First-principles data

When InGaZnO4 (phase not stated) at ambient pressure is measured, the band gap is 3.4 eV.
Q: What does GW (G0W0 from r2SCAN) give for rhombohedral IGZO (space group R3m) (at 5 GPa)?
A: The calculated band-gap energy is 3.33 eV.

Task: estimate the r2SCAN result for MgSn3O4 (space group Cmcm) (on the lattice of MgZn3O4).
Answer: calculated band-gap energy 0.00 eV

Task: estimate the vdW-DF2 result for ZrAu2Al (space group P63/mmc).
Answer: calculated band-gap energy 0.00 eV

Task: estimate the PBEsol result for orthorhombic In₂Ga₂AlSb₅ (space group Imm2).
Answer: calculated band-gap energy 0.00 eV